First-principles data

* B2 AgCd: MS2 density of states within about 0.2 eV of the Fermi level 0.246 states/eV per atom, mean Fermi velocity 15.50 10⁵ m/s
* IrCu7 (P4/mmm, #123), +1.5% uniaxial strain along [110]: DFT (PBEsol) density of states within about 0.2 eV of the Fermi level 0.483 states/eV per atom, energy relative to the unstrained cell 1.258 meV/atom, uniaxial stress, positive in tension 2.130 GPa
* BaSrIn6 (Fm-3m): DFT (PBE) (remark: doubtful) density of states within about 0.2 eV of the Fermi level 0.578 states/eV per atom
* GaVSn2 (R3m, #160): rev-vdW-DF2 density of states within about 0.2 eV of the Fermi level 0.879 states/eV per atom, mean Fermi velocity 3.590 10⁵ m/s
* LaTi2BiO6 (R32): DFT (PBEsol) density of states within about 0.2 eV of the Fermi level 0.404 states/eV per atom
* rock-salt niobium carbide (Fm-3m, #225): DFT (PBEsol) density of states within about 0.2 eV of the Fermi level 0.360 states/eV per atom, mean Fermi velocity 8.202 10⁵ m/s
* IrCu6Al (R-3m, #166): WC density of states within about 0.2 eV of the Fermi level 0.499 states/eV per atom
* ZrHfNbN3 (Imm2): DFT (PBEsol) density of states within about 0.2 eV of the Fermi level 0.323 states/eV per atom